DFT results

Calculations on AlFeLa2O6 in P4/mmm, No. 123 with r2SCAN+rVV10 (remark: doubtful: it includes the strain energy of another functional's geometry) yield an E_f of -3.22 eV atom⁻¹.

With DFT-r2SCAN, we obtain for ZrHfN in Cmmm, No. 65 (-1% [010] uniaxial strain) a theoretical band gap Eg of 0.00 eV.

With DFT-PBEsol, we obtain for a sheet of FeBrCl (on the lattice of CuBrCl) a wavenumber of the lowest-lying optical phonon at the Brillouin zone centre (negative if imaginary) of -67.68 1/cm.

With DFT-PBEsol, we obtain for PtTiSi2 in Pmma, No. 51 a density of states N(E) averaged over approximately EF ± 0.2 eV of 0.521 states/eV per atom.

Calculations on L12 Pt3Cu (+2.4% [110]/[001] shear strain) with DFT (LDA) (remark: doubtful) yield an average electron speed at the Fermi level of 4.155 10⁵ m/s and a tangential stress of 2.966 GPa.

With PBE+D3(BJ), we obtain for W3MoS2Se6 in Pm (+4.5% uniaxial strain along [010]) a maximum first-shell bond length around molybdenum of 2.550 Å and an average lateral strain of -0.822 %.

Calculations on BiLiMg in P4/nmm, No. 129 with rev-vdW-DF2 yield a volume per atom of 23.7 Å³ per atom.

Calculations on HfSiC2 in P3m1, No. 156 with PET-OMat-S (machine-learned potential) yield an E_f of 0.31 eV atom⁻¹.